crystal & space group & theory & result \\
\hline
CsLaF4 & P4/mmm & DFT-HSE06 & calculated energy gap 8.15 eV \\
orthorhombic boron oxyfluoride & #31 & r2SCAN+D4 & calculated monolayer E$_{g}$,dir − E$_{g}$ 0.00 eV; monolayer ionization potential 10.78 eV; work function difference ΔΦ between the two faces of a free-standing layer 0.00 eV; calculated band gap increase from bulk to freestanding monolayer 0.08 eV; net magnetic moment per unit area of a freestanding monolayer 0 μB per nm² \\
rhombohedral barium zirconium borate & #167 & DFT-r2SCAN & density 4.37 g/cm^3; energy relative to the most stable decomposition products -30 meV atom⁻¹; E$_{coh}$ per atom 6.89 eV per atom \\
RaI2 & Pnma & r2SCAN+rVV10 & net magnetization 0.00 μB/atom \\
U3SnN & Pm-3m & DFT-r2SCAN & ΔH$_{f}$ -0.64 eV per atom \\
tetragonal GaRh$_{2}$Na$_{2}$As & #99 & DFT-r2SCAN & ΔH$_{f}$ -0.57 eV per atom \\
TaFeCo2 & Fm-3m & DFT-r2SCAN & ΔH$_{f}$ -0.15 eV per atom \\
triclinic SbSeOF$_{7}$ & #2 & r2SCAN+D4 & net magnetization 0.00 μB/atom \\